DFT results

Task: estimate the r²SCAN result for a neutral vacant lanthanum site in La2Rh3Ge [R-3m] (24-atom simulation cell).
Answer: average outward displacement of the defect's nearest neighbors -0.077 angstrom and maximum host-atom displacement 0.545 angstrom

Q: What does GGA-PBEsol give for LaYSc6 [P-6m2]?
A: The bulk modulus B0 is 48 GPa.